perovskite PbTiO3, (001) film at +1% biaxial strain, space group Amm2, pseudocubic axes a ≤ b | DFT (PBEsol) (remark: not checked against measurements) | average polar displacement of Ti along a: 0.204 Å | average polar displacement of Ti along b: 0.204 Å | polar displacement parallel to c averaged over titanium sites: 0.000 Å
gas-phase reaction WCl5(OiPr) → WCl5 + OiPr | PBE0-D3(BJ) (remark: not checked against measurements; spin-orbit coupling is treated only roughly) | bond strength as the dissociation enthalpy at T = 298 K: 271.0 kJ/mol | ΔrS(298 K, 1 bar): 179 J/(mol K)
ZnInGaO4 in R3m, P on O's site, ordered model, (3 Ga + 1 Zn)-coordinated O site, charge -1 | HSE06 (partly with r2SCAN force constants) + T-matrix (remark: not checked against measurements; the defect's scattering is probably a little low; a weak resonance can come from the cell's size; the real, disordered material conducts heat much less well) | ν_res for phonon scattering: 1.8 THz
the gas-phase reaction GeCl3(NMe2) → GeCl3 + NMe2 | CCSD(T)//PBE0-D3(BJ) (remark: not checked against measurements) | bond strength as the dissociation enthalpy at T = 298 K: 316.3 kJ/mol